DFT results

According to r²SCAN molecular dynamics, a recoiling C atom in SiC in P63mc (4H polytype, on one of the polytype's inequivalent sites, bonded to 4 Si, 192-atom cell at 0 K, kicked about 3° off the line of one of its bonds, away from that neighbour, 68° from pointing at a bonded neighbour, 112° from the c axis, on a line that passes 1.6 Å from the Si atom 3.2 Å ahead, one trajectory after a recoil of 22.6 eV) has a number of surviving C vacancies of 1, a number of surviving Si vacancies of 0.00, a final count of defect atoms (interstitials + shifted atoms + antisites) of 2, a number of atoms that replaced another atom of the same element of 0.00 and a final displacement of the primary knock-on atom of 5.9 Å.